Calculations on olivine LiMnPO4 with RPBE (remark: of the electrons alone, at long wavelengths) yield a refractive index (RI) of 1.78 and a birefringence Δn of 0.0379. Experimentally, LiMnPO4 (Pnma) has a refractive index of 1.682 (lithiophilite, at 589 nm, greatest principal value) and a size of the birefringence of 0.01 (lithiophilite, single crystal, at 589 nm).
With revPBE, we obtain for hexagonal perovskite Ba5Nb4O15 (remark: of the electrons alone, at long wavelengths) a refractive index (RI) of 2.22 and a birefringence Δn of 0.149.